Calculated properties

| crystal | symmetry | case | theory | remark | result |
|---|---|---|---|---|---|
| La8Cu2Ag | C2/m, no. 12 | -0.8% (010) biaxial strain | r²SCAN | - | largest La–ligand distance in the first coordination shell 3.832 Å; strain perpendicular to the (010) plane 0.735 % |
| MnFe5Co6 | Cmmm, no. 65 | - | GGA-PBEsol | doubtful | net spin moment 1.28 μ_B/atom |
| SnGe8Si3 | P3m1 | - | GFN1-xTB (tight binding) | - | atomic volume 24.4 Å^3/atom |
| Ta2AlC | P63/mmc, no. 194 | 15 GPa | optB86b-vdW | - | electronic DOS in a window of about ±0.2 eV centered on the Fermi energy 0.307 states/eV per atom |